Calculated properties

HSE06 ΔSCF on r²SCAN+rVV10 geometries run on hydroxylated α-cristobalite SiO2(101) (single silanols, 4.9 OH/nm²), C atom (in C16H41HfN4; bonded to 2 H, N and C; one of 8 alike) of reacted Hf(NEt2)4 (turned into C16H41HfN4 (with H from the slab, on O)), at a coverage of 0.61/nm² (remark: its lab check passed, but had no case like this; other products may be lower) finished: C 1s core-electron binding energy (CEBE) from the adsorbate-free substrate's vacuum level on a scale anchored to one measured line = 290.42 eV
PBEsol ΔSCF on r²SCAN+rVV10 geometries run on p(2×1)-O/Mo(110) (0.5 ML, threefold hollow), C atom (bonded to 2 H, O and C) of intact adsorbed BuOH, at a coverage of 0.89/nm² (remark: its lab check passed, but had no case like this) finished: carbon 1s electron binding energy below the Fermi level after calibration against a single experimental peak = 286.48 eV
r²SCAN ΔSCF on r²SCAN+rVV10 geometries run on amorphous Al2O3 with 7.2 F atoms/nm², C atom (bonded to 2 H and C, and to Al of the surface) of intact adsorbed AlEt3, at a coverage of 0.90/nm² (remark: its lab check passed, but had no case like this; one small patch, and a learned potential made the glass; the surface is metastable, as it has a lower form; partly dissociated, with a bond stretched by over 18%; a bond of the surface opens) finished: C 1s core-electron binding energy (CEBE) from the adsorbate-free substrate's vacuum level on a scale anchored to one measured line = 290.37 eV
r²SCAN ΔSCF on r²SCAN+rVV10 geometries run on H-covered Ru(0001) (θ = 1 ML, fcc sites), C atom (in C11H24HfN3, which has no bond to the surface; bonded to 3 H and N; 3.9 Å above the adsorbate-free surface's top heavy atom) of reacted HfCp(NMe2)3 (turned into C11H24HfN3 (with H from the slab, with no bond to the surface)), at a coverage of 0.99/nm² (remark: its lab check passed, but had no case like this; other products may be lower; the hole is probably overscreened in this small cell; a charge-transfer final state, so the main line may lie higher) finished: carbon 1s electron binding energy below the Fermi level after calibration against a single experimental peak = 286.44 eV
r²SCAN ΔSCF on r²SCAN+rVV10 geometries run on amorphous HfO2 surface with OH at an areal density of 6.7 nm⁻², C atom (bonded to 3 H and In; one of 3 alike) of intact adsorbed InMe3, at a coverage of 0.84/nm² (remark: its lab check passed, but had no case like this; one small patch, and a learned potential made the glass) finished: C 1s core-electron binding energy (CEBE) from the adsorbate-free substrate's vacuum level on a scale anchored to one measured line = 287.27 eV
PBEsol ΔSCF on r²SCAN+rVV10 geometries run on Si(100)-(2×1) with the dangling bond of every dimer atom saturated by one Cl, C atom (in C4H12N2Sn; bonded to 3 H and N; one of 4 alike) of reacted Sn(NMe2)4 (split into C4H12Cl2N2Sn (with Cl2 from the slab, with no bond to the surface) and 2 × C2H6N (on Si)), at a coverage of 0.85/nm² (remark: its lab check passed, but had no case like this; other products may be lower) finished: C 1s core-electron binding energy (CEBE) from the adsorbate-free substrate's vacuum level on a scale anchored to one measured line = 290.87 eV
RPBE ΔSCF on r²SCAN+rVV10 geometries run on bare RuAl(110), C atom (bonded to H and 2 C, and to Ru of the surface; one of 2 alike) of intact adsorbed Pt(MeCp)Me3, coverage 1.00 per nm² (remark: its lab check passed, but had no case like this; partly dissociated, with a bond stretched by over 18%; at best metastable, as a reacted form is lower) finished: carbon 1s electron binding energy below the Fermi level after calibration against a single experimental peak = 283.82 eV